Simulation summary

Crystal  Space group  Functional  Result
Nb-W-Mo compound Nb<sub>2</sub>WMo<sub>2</sub>  Cmcm  DFT (r2SCAN)  Nb 4d PDOS at E<sub>F</sub> (states/eV/Nb atom) 0.35; W 5d PDOS at E<sub>F</sub> (states/eV/W atom) 0.42; Mo 4d PDOS at E<sub>F</sub> (states/eV/Mo atom) 0.48
zirconium iron boride ZrFe<sub>2</sub>B<sub>2</sub>  I4/mmm  DFT (r2SCAN)  bulk modulus K 222 GPa
Cr<sub>3</sub>Cu<sub>2</sub>S<sub>8</sub>Sb  R-3m  DFT (r2SCAN)  modulus of rigidity 48.4 GPa; tensile modulus 124 GPa; Poisson's ratio 0.28; D<sub>calc</sub> 4.36 g/cm3; bulk modulus B 92.6 GPa; A<sub>U</sub> 0.16
ordered Li<sub>2</sub>Se<sub>0.5</sub>S<sub>0.5</sub>  I4<sub>1</sub>/amd  DFT (r2SCAN)  effective mass of electrons in the (001) plane 0.38 m0; effective electron mass in the c direction 0.41 m0